Simulation summary

With B2GP-PLYP-D3(BJ)//ωB97X-D3(BJ), we obtain for the reaction TiCl4(OH2)(g) + e⁻ → TiCl4⁻(g) + H2O(g) (remark: not checked against measurements) a thermochemical threshold energy at 0 K of -2.35 eV. With transition-state theory on HSE06-D3(BJ)//r²SCAN+rVV10, we obtain for the reaction O-H* + Hf(NMe2)4 → O-Hf(NMe2)3* + HNMe2 (Hf(NMe2)4 = tetrakis(dimethylamido)hafnium) at a full inhibitor layer of butyltrihydroxysilane (bound by Si(nBu)(OH)3 + H* → SiC4H11O2* + H2O; 2.8 per nm²), less one molecule per cell, on amorphous SiO2 with 4.1 OH per nm² (1.45 nm² cell, gas at 10 Pa) (remark: not checked against measurements; from a constrained structure, not a true saddle; one patch of a glass that a learned potential made; the slab has a lower form; with estimated vibrations) a log10 of the net rate per site in s⁻¹, ignoring competing reactions (150 °C) of 4.1, a log10 of the net rate per site in s⁻¹, ignoring competing reactions (250 °C) of 4.1 and a log10 of the net rate per site in s⁻¹, ignoring competing reactions (350 °C) of 4.0.